Relaxed structures from a DFT study of the aqueous equilibrium [WO(C6H4O2)(C6H5O2)(OH)] ⇌ [WO(C6H4O2)2(OH)]⁻ + H⁺; ligand, in any protonation state: catecholate

They can include metastable forms and fragments. Learned potentials proposed many of the starting structures.

A dissolved species (12 C, 11 H, 7 O and 1 W atoms, charge -1, singlet), relaxed in B3LYP-D4 in a continuum of water:
31
pbc="F F F"
W 1.458 -1.513 0.13
O 0.131 -1.47 1.534
C -0.509 -0.614 2.368
C -0.128 -0.535 3.712
C -0.811 0.303 4.598
C -1.883 1.072 4.133
C -2.262 1.007 2.789
C -1.582 0.173 1.891
O -1.987 0.142 0.595
H 0.709 -1.152 4.048
H -0.506 0.352 5.645
H -2.427 1.73 4.814
H -3.092 1.608 2.41
O 2.26 -0.885 -1.585
C 1.46 -0.426 -2.578
C 1.914 0.037 -3.81
C 0.973 0.507 -4.742
C -0.392 0.513 -4.433
C -0.848 0.045 -3.19
C 0.083 -0.43 -2.267
O -0.198 -0.918 -1.043
H 2.983 0.033 -4.035
H 1.315 0.874 -5.713
H -1.114 0.884 -5.165
H -1.912 0.043 -2.939
O 2.955 -1.253 1.006
O 1.322 0.897 0.445
O 1.422 -3.231 -0.171
H -1.329 -0.303 -0.008
H 1.516 1.199 1.347
H 0.475 1.31 0.211

A dissolved species (12 C, 9 H, 6 O and 1 W atoms, charge -1, singlet), relaxed in B3LYP-D4 in a continuum of water:
28
pbc="F F F"
W 1.75 -0.585 0.709
O 0.26 0.855 1.073
C -0.756 0.469 1.846
C -1.888 1.225 2.17
C -2.87 0.652 2.99
C -2.732 -0.652 3.485
C -1.599 -1.416 3.168
C -0.623 -0.844 2.355
O 0.528 -1.454 1.987
H -1.994 2.24 1.78
H -3.76 1.235 3.245
H -3.51 -1.08 4.122
H -1.471 -2.434 3.544
O 0.565 -1.227 -0.782
C 0.635 -0.589 -1.967
C -0.168 -0.834 -3.08
C 0.054 -0.079 -4.242
C 1.057 0.897 -4.285
C 1.866 1.145 -3.163
C 1.643 0.396 -2.011
O 2.335 0.506 -0.852
H -0.948 -1.597 -3.035
H -0.568 -0.257 -5.123
H 1.214 1.476 -5.198
H 2.651 1.904 -3.182
O 2.806 -1.964 0.796
O 2.903 0.547 1.76
H 2.62 1.467 1.892

A dissolved species (12 C, 9 H, 6 O and 1 W atoms, charge -1, singlet), relaxed in B3LYP-D4 in a continuum of water:
28
pbc="F F F"
W 1.748 1.097 -0.135
O 1.56 -0.436 -1.287
C 0.689 -0.895 -2.226
C 0.964 -0.7 -3.584
C 0.107 -1.213 -4.562
C -1.034 -1.925 -4.176
C -1.319 -2.113 -2.82
C -0.472 -1.598 -1.832
O -0.78 -1.808 -0.526
H 1.867 -0.147 -3.856
H 0.333 -1.058 -5.619
H -1.711 -2.334 -4.93
H -2.211 -2.661 -2.505
O 0.526 -0.09 1.033
C 0.03 0.445 2.176
C -0.801 -0.204 3.084
C -1.218 0.501 4.226
C -0.808 1.821 4.442
C 0.029 2.474 3.521
C 0.44 1.773 2.39
O 1.233 2.26 1.408
H -1.112 -1.235 2.904
H -1.87 0.008 4.952
H -1.14 2.355 5.336
H 0.354 3.505 3.677
O 1.383 2.333 -1.31
O 3.469 1.064 0.138
H -0.256 -1.22 0.079

A dissolved species (12 C, 11 H, 7 O and 1 W atoms, charge -1, singlet), relaxed in B3LYP-D4 in a continuum of water:
31
pbc="F F F"
W 0.999 -1.243 2.786
O 2.141 0.423 0.852
C 1.678 0.35 -0.437
C 1.968 -0.773 -1.207
C 1.447 -0.884 -2.501
C 0.645 0.135 -3.022
C 0.368 1.272 -2.255
C 0.884 1.384 -0.963
O 0.664 2.456 -0.147
H 2.588 -1.561 -0.776
H 1.671 -1.77 -3.099
H 0.232 0.053 -4.03
H -0.255 2.08 -2.647
O 0.044 -1.872 1.152
C -0.96 -1.13 0.63
C -1.687 -1.459 -0.51
C -2.675 -0.566 -0.955
C -2.918 0.627 -0.265
C -2.184 0.955 0.886
C -1.201 0.071 1.331
O -0.4 0.252 2.395
H -1.477 -2.389 -1.042
H -3.252 -0.806 -1.852
H -3.689 1.314 -0.623
H -2.363 1.887 1.427
O 2.46 -2.119 2.371
O 1.823 0.187 3.791
O 0.21 -2.195 4.014
H 1.916 1.289 1.232
H 0.065 3.092 -0.568
H 1.26 0.94 4.033

A dissolved species (12 C, 11 H, 7 O and 1 W atoms, charge -1, singlet), relaxed in B3LYP-D4 in a continuum of water:
31
pbc="F F F"
W -1.13 1.734 0.759
O -2.12 0.71 -0.554
C -2.199 -0.587 -0.94
C -3.036 -1.488 -0.273
C -3.146 -2.81 -0.714
C -2.408 -3.233 -1.825
C -1.56 -2.341 -2.488
C -1.441 -1.017 -2.05
O -0.608 -0.174 -2.716
H -3.603 -1.13 0.59
H -3.806 -3.505 -0.19
H -2.487 -4.264 -2.179
H -0.971 -2.66 -3.351
O 0.19 0.131 0.621
C 1.422 0.322 1.118
C 2.454 -0.619 1.134
C 3.689 -0.264 1.702
C 3.89 1.012 2.239
C 2.858 1.965 2.219
C 1.634 1.611 1.658
O 0.561 2.432 1.555
H 2.288 -1.613 0.712
H 4.5 -0.997 1.722
H 4.856 1.275 2.677
H 3 2.967 2.631
O -1.695 3.349 0.353
O 0.179 2.128 -1.372
O -1.984 1.313 2.219
H -0.464 0.665 -2.222
H -0.007 3 -1.758
H 1.145 2.087 -1.277

A dissolved species (12 C, 9 H, 6 O and 1 W atoms, charge -1, singlet), relaxed in B3LYP-D4 in a continuum of water:
28
pbc="F F F"
W -0.168 -1.633 1.539
O 0.353 0.187 0.789
C -0.008 1.283 1.496
C 0.244 2.604 1.135
C -0.201 3.628 1.989
C -0.88 3.327 3.175
C -1.132 1.994 3.54
C -0.691 0.983 2.691
O -0.843 -0.346 2.899
H 0.775 2.826 0.207
H -0.012 4.67 1.719
H -1.219 4.135 3.828
H -1.659 1.745 4.464
O -1.598 -2.588 -1.662
C -0.468 -2.024 -2.173
C -0.455 -1.667 -3.526
C 0.689 -1.11 -4.103
C 1.837 -0.9 -3.331
C 1.835 -1.254 -1.979
C 0.695 -1.818 -1.395
O 0.71 -2.19 -0.091
H -1.359 -1.835 -4.117
H 0.68 -0.839 -5.162
H 2.733 -0.462 -3.777
H 2.716 -1.104 -1.352
O 0.748 -2.609 2.66
O -1.727 -2.377 1.22
H -1.593 -2.625 -0.683

A dissolved species (12 C, 9 H, 6 O and 1 W atoms, charge -1, singlet), relaxed in B3LYP-D4 in a continuum of water:
28
pbc="F F F"
W 1.772 -0.808 -0.386
O 1.136 1.042 0.075
C 0.652 1.813 -0.919
C 0.092 3.08 -0.775
C -0.351 3.748 -1.928
C -0.232 3.158 -3.191
C 0.333 1.88 -3.336
C 0.77 1.218 -2.192
O 1.341 -0.009 -2.159
H 0.005 3.531 0.216
H -0.795 4.743 -1.832
H -0.583 3.692 -4.077
H 0.432 1.407 -4.316
O 1.553 -1.288 1.512
C 0.326 -1.583 2.004
C 0.047 -1.819 3.348
C -1.27 -2.134 3.708
C -2.276 -2.206 2.733
C -1.993 -1.966 1.381
C -0.681 -1.648 1.013
O -0.248 -1.379 -0.219
H 0.846 -1.758 4.091
H -1.513 -2.324 4.757
H -3.299 -2.452 3.03
H -2.774 -2.019 0.62
O 3.472 -0.56 -0.118
O 2.015 -2.464 -1.341
H 1.222 -2.895 -1.699

A dissolved species with 12 outer waters (12 C, 33 H, 18 O and 1 W atoms, charge -1, singlet), relaxed in B3LYP-D4 in a continuum of water:
64
pbc="F F F"
W 0.643 -0.598 0.242
O -1.291 0.137 0.789
C -1.934 -0.574 1.713
C -3.219 -0.321 2.209
C -3.745 -1.174 3.192
C -3.007 -2.263 3.675
C -1.721 -2.526 3.178
C -1.2 -1.677 2.206
O 0.022 -1.82 1.64
H -3.795 0.523 1.822
H -4.747 -0.983 3.583
H -3.433 -2.915 4.44
H -1.132 -3.372 3.537
O -0.437 -1.646 -1.144
C -0.789 -1.006 -2.275
C -1.599 -1.519 -3.287
C -1.86 -0.716 -4.408
C -1.321 0.57 -4.513
C -0.504 1.089 -3.494
C -0.25 0.291 -2.381
O 0.512 0.65 -1.317
H -2.014 -2.525 -3.197
H -2.495 -1.105 -5.208
H -1.534 1.182 -5.392
H -0.076 2.091 -3.56
O 2.102 -1.509 0.023
O 1.376 0.824 1.227
H 0.843 1.601 1.631
O -0.407 -5.255 0.993
H -0.723 -6.158 0.842
H -1.073 -4.68 0.546
O 1.192 3.366 -1.284
H 0.453 3.751 -0.765
H 0.951 2.417 -1.347
O 3.391 2.353 0.043
H 2.85 1.738 0.583
H 2.699 2.893 -0.405
O -2.204 -3.566 -0.28
H -2.736 -3.14 0.41
H -1.591 -2.859 -0.589
O 5.417 -1.248 -0.237
H 6.378 -1.174 -0.33
H 5.045 -0.583 -0.867
O -1.578 1.7 4.174
H -2.128 1.034 3.723
H -2.215 2.33 4.547
O 2.623 -0.85 -3.576
H 3.113 -0.281 -2.942
H 1.747 -0.442 -3.648
O -1.087 4.025 0.205
H -1.587 4.853 0.265
H -1.714 3.344 -0.161
O -2.603 1.972 -0.692
H -2.148 1.265 -0.164
H -2.372 1.776 -1.613
O 4.25 0.636 -1.862
H 4.89 1.116 -2.409
H 3.928 1.3 -1.191
O 4.526 -0.41 2.255
H 5.161 0.249 2.57
H 4.877 -0.695 1.378
O 0.149 2.791 2.315
H -0.514 2.443 2.958
H -0.36 3.28 1.625

A dissolved species with 12 outer waters (12 C, 33 H, 18 O and 1 W atoms, charge -1, singlet), relaxed in B3LYP-D4 in a continuum of water:
64
pbc="F F F"
W -0.483 -0.543 1.048
O -1.753 1.153 0.973
C -2.79 1.139 1.811
C -3.785 2.118 1.916
C -4.8 1.948 2.871
C -4.828 0.823 3.704
C -3.839 -0.166 3.598
C -2.83 0.005 2.655
O -1.807 -0.861 2.454
H -3.766 2.987 1.255
H -5.581 2.708 2.96
H -5.627 0.709 4.44
H -3.844 -1.052 4.238
O -1.775 -1.292 -0.312
C -1.646 -0.895 -1.591
C -2.515 -1.198 -2.638
C -2.223 -0.696 -3.916
C -1.087 0.093 -4.137
C -0.21 0.399 -3.084
C -0.502 -0.106 -1.82
O 0.236 0.101 -0.7
H -3.401 -1.809 -2.455
H -2.896 -0.922 -4.747
H -0.878 0.479 -5.138
H 0.678 1.013 -3.239
O 0.307 -2.071 1.39
O 0.792 0.559 1.879
H 0.743 1.58 1.997
O 2.521 1.589 -0.946
H 3.039 1.213 -0.197
H 1.686 1.066 -0.902
O -0.538 -4.144 3.063
H -0.209 -3.435 2.469
H 0.125 -4.846 2.993
O 0.97 3.874 -0.362
H 1.586 3.145 -0.598
H 0.087 3.567 -0.681
O 2.823 -2.313 0.065
H 1.951 -2.34 0.507
H 2.624 -2.146 -0.896
O 0.774 3.083 2.241
H 0.791 3.478 1.332
H -0.07 3.365 2.666
O 3.58 0.434 -3.191
H 3.221 0.922 -2.406
H 3.171 0.861 -3.959
O 4.042 -4.236 -3.078
H 4.94 -4.037 -3.382
H 4.14 -4.458 -2.119
O 3.501 0.137 1.23
H 2.612 0.294 1.614
H 3.393 -0.742 0.798
O 2.419 -2.016 -2.598
H 3.022 -2.738 -2.886
H 2.847 -1.174 -2.878
O 4.152 -4.663 -0.353
H 3.635 -3.856 -0.099
H 3.606 -5.413 -0.075
O -1.556 2.961 -1.051
H -1.666 2.299 -0.323
H -1.504 2.427 -1.859
O -1.53 3.727 3.625
H -2.291 3.25 3.248
H -1.783 4.663 3.58

A dissolved species with 12 outer waters (12 C, 35 H, 19 O and 1 W atoms, charge -1, singlet), relaxed in B3LYP-D4 in a continuum of water:
67
pbc="F F F"
W 0.973 -0.657 -0.233
O -0.187 -1.454 1.127
C -1.011 -0.969 2.097
C -0.573 -0.931 3.425
C -1.425 -0.486 4.44
C -2.724 -0.075 4.122
C -3.162 -0.101 2.795
C -2.315 -0.54 1.773
O -2.782 -0.541 0.492
H 0.446 -1.257 3.643
H -1.073 -0.464 5.474
H -3.4 0.273 4.907
H -4.17 0.226 2.53
O 1.352 0.572 -1.764
C 0.373 0.847 -2.667
C 0.522 1.725 -3.738
C -0.583 1.965 -4.572
C -1.808 1.335 -4.328
C -1.957 0.452 -3.246
C -0.861 0.212 -2.418
O -0.864 -0.591 -1.335
H 1.482 2.214 -3.912
H -0.48 2.651 -5.415
H -2.661 1.532 -4.982
H -2.91 -0.04 -3.039
O 2.373 -0.14 0.692
O -0.036 1.215 0.577
O 1.486 -2.167 -0.931
H -2.053 -0.609 -0.186
H 0.342 1.714 1.346
H -0.53 1.864 0.017
O -1.439 3.071 -0.837
H -1.271 2.969 -1.787
H -2.353 2.713 -0.688
O 4.716 3.179 0.535
H 4.848 4.117 0.737
H 3.938 3.156 -0.083
O -3.832 1.922 -0.282
H -4.38 1.777 -1.068
H -3.536 1.024 -0.011
O 2.528 3.091 -1.081
H 2.16 2.2 -1.247
H 1.835 3.571 -0.568
O 1.001 2.695 2.572
H 1.936 2.354 2.644
H 0.609 2.622 3.455
O -0.358 -5.153 -0.779
H -0.856 -4.418 -1.209
H -0.165 -4.828 0.131
O 3.459 1.639 2.463
H 3.972 2.237 1.868
H 3.133 0.935 1.854
O 3.78 -4.378 0.188
H 4.187 -5.151 0.606
H 3.209 -4.752 -0.525
O 0.299 -4.134 1.715
H -0.364 -4.323 2.397
H 0.179 -3.18 1.515
O 2.136 -5.326 -1.832
H 1.206 -5.287 -1.481
H 2.284 -6.257 -2.055
O 0.64 4.483 0.436
H 0.741 3.977 1.27
H -0.175 4.117 0.033
O -1.744 -3.107 -2.028
H -2.686 -3.112 -1.802
H -1.425 -2.216 -1.75

A dissolved species with 12 outer waters (12 C, 35 H, 19 O and 1 W atoms, charge -1, singlet), relaxed in B3LYP-D4 in a continuum of water:
67
pbc="F F F"
W -0.507 -1.59 -0.008
O -1.541 -1.601 1.616
C -1.829 -0.701 2.593
C -1.124 -0.732 3.799
C -1.415 0.185 4.813
C -2.42 1.139 4.613
C -3.125 1.175 3.406
C -2.838 0.264 2.383
O -3.547 0.332 1.226
H -0.342 -1.484 3.922
H -0.86 0.152 5.753
H -2.658 1.861 5.398
H -3.906 1.919 3.235
O 0.102 -0.864 -1.785
C -0.799 -0.242 -2.591
C -0.49 0.329 -3.822
C -1.512 0.976 -4.536
C -2.809 1.044 -4.016
C -3.118 0.465 -2.774
C -2.106 -0.184 -2.063
O -2.242 -0.765 -0.861
H 0.53 0.274 -4.208
H -1.287 1.43 -5.503
H -3.595 1.551 -4.58
H -4.129 0.509 -2.361
O 1.156 -1.702 0.577
O -0.321 0.596 0.533
O -0.866 -3.242 -0.485
H -3.093 -0.122 0.47
H 0.15 0.96 1.329
H -0.917 1.299 0.185
O 0.906 3.417 -1.097
H -0.04 3.168 -1.03
H 1.382 2.564 -1.231
O 1.205 4.172 1.509
H 2.076 4.58 1.632
H 1.161 3.932 0.546
O -1.691 -3.52 -3.191
H -1.608 -2.62 -3.541
H -1.424 -3.436 -2.252
O 1.626 -3.332 2.777
H 1.541 -2.723 2.01
H 2.53 -3.677 2.722
O -0.276 -5.097 1.636
H 0.399 -4.554 2.098
H -0.524 -4.543 0.87
O 0.995 1.704 2.577
H 0.515 1.675 3.419
H 1.059 2.657 2.305
O -1.75 2.621 -0.618
H -2.296 2.254 -1.335
H -2.351 3.16 -0.081
O 5.408 -0.591 0.089
H 4.625 -0.267 0.579
H 5.102 -0.615 -0.842
O 2.256 0.984 -1.394
H 1.518 0.351 -1.525
H 2.535 0.824 -0.46
O 4.216 -0.563 -2.498
H 3.542 0.098 -2.197
H 4.676 -0.147 -3.243
O 2.128 -2.43 -3.024
H 1.399 -1.925 -2.613
H 2.907 -1.847 -2.907
O 2.939 0.233 1.198
H 2.434 0.791 1.824
H 2.336 -0.531 1.031
